Simulation summary

TiO2 (P6422), F substituting for O, 16.7% F by r²SCAN → avg. dopant–NN distance (2 neighbors) 1.957 Å
orthorhombic C3GeSi4 (Pmm2), Ga incorporated on the Si sublattice (next to 2 C), 1 out of 16 by r²SCAN (remark: doubtful) → avg. dopant–NN distance (2 neighbors) 2.036 Å
trigonal Te (P3221), substitutional Sb, Sb doping level: 3.7% by PBE+D3(BJ) (remark: doubtful) → avg. dopant–NN distance (2 neighbors) 2.941 Å, atomic volume change ΔΩ/Ω_0 2.495 %
SiO2 (C2/c), N substituting for O (site 3 of 3), 4.17% N by GGA-PBEsol → avg. dopant–NN distance (2 neighbors) 1.678 Å, atomic volume change ΔΩ/Ω_0 3.363 %
orthorhombic AuCsTe (Pmma), Sb incorporated on the Te sublattice, doped at 1 in 8, biaxially strained by -2.4% in the (001) plane by GGA-PBEsol (remark: doubtful) → avg. dopant–NN distance (2 neighbors) 2.598 Å
rhombohedral K4P2Zn (R-3m), Ga incorporated on the Zn sublattice, biaxially strained by +3% in the ordered crystal's own (0001) plane, 1 out of 4 by GGA-PBEsol (remark: doubtful: the k-mesh, or the interpolation on it, may be too coarse) → avg. dopant–NN distance (2 neighbors) 2.188 Å
Ba2FeNbO6 (P4/mmm), Cl substituting for O (next to 1 Fe and 1 Nb), 16.7% Cl by r²SCAN (remark: not the ground state; doubtful: a label or description may not fit the structure that was computed) → avg. dopant–NN distance (2 neighbors) 2.954 Å
K2TaSbO6 (Fm-3m), Cl substituting for O, 1 in 24 by GGA-PBEsol → avg. dopant–NN distance (2 neighbors) 2.306 Å, atomic volume change ΔΩ/Ω_0 5.245 %
CsCu2I3 (Cmcm), Se substituting for I (5-fold site), 1 in 12 by GGA-PBE → avg. dopant–NN distance (2 neighbors) 2.286 Å, atomic volume change ΔΩ/Ω_0 -1.181 %
AgCu3O2 (R-3m), Li substituting for Ag, 1 in 4 by GGA-PBE → avg. dopant–NN distance (2 neighbors) 1.825 Å, atomic volume change ΔΩ/Ω_0 -2.865 %
tetragonal HfO6RuSr2 (I4/m), Cl incorporated on the O sublattice (6-fold site), Cl doping level: 8.33% by GGA-PBEsol → avg. dopant–NN distance (2 neighbors) 2.350 Å
monoclinic O3W (P21/c), N incorporated on the O sublattice (site 3 of 3), N doping level: 4.17% by GGA-PBEsol → avg. dopant–NN distance (2 neighbors) 1.934 Å
TaNbO5 (P2/m), N substituting for O (site 6 of 6), 10% N by LDA → avg. dopant–NN distance (2 neighbors) 1.908 Å, atomic volume change ΔΩ/Ω_0 19.41 %
Ba2ZrTiO6 (Fm-3m), Cl substituting for O, 1 in 24 by r²SCAN → avg. dopant–NN distance (2 neighbors) 2.361 Å, atomic volume change ΔΩ/Ω_0 3.356 %
orthorhombic Hf3O8Zr (Pmm2), Cl incorporated on the O sublattice (site 6 of 6), 1 out of 16 by GGA-PBE → avg. dopant–NN distance (2 neighbors) 2.678 Å, atomic volume change ΔΩ/Ω_0 7.206 %